crystal & space group & method & calculated band gap [eV] & experimental value \\
\hline
RbAlSi & C2/m & hybrid DFT (HSE06) & 1.01 & - \\
Be2(BO3)F & R-3c & hybrid DFT (HSE06) & 8.16 & - \\
yttrium lithium fluoride & P4/nbm & r2SCAN0 & 11.01 & LiYF4 (scheelite, I41/a): band gap = 10.0 eV \\
Na2PtH4 & I4/mmm & DD-RSH-CAM with spin-orbit coupling & 4.56 & - \\
Zn2Si2AsP3 & P2221 & r2SCANh & 1.81 & - \\
Ti2H3 & P-4m2 & DFT-PBEsol & 0.00 & - \\
Li2MgSiSe4 & Pmn21 & QSGW & 5.06 & - \\
PtSeI & P2/m & hybrid DFT (HSE06) & 0.00 & - \\